First-principles data

At the GW (G0W0@LDA) level, cubic HfO2 shows a calculated bandgap energy of 5.62 eV. As measured, HfO2 (phase not stated) has a band gap of 5.8 eV.
At the DFT (PBE) level, VBC in P-6m2 shows an electronic density of states near the Fermi level (within about 0.2 eV) of 0.625 states/eV per atom and an average Fermi velocity of 4.497 10⁵ m/s.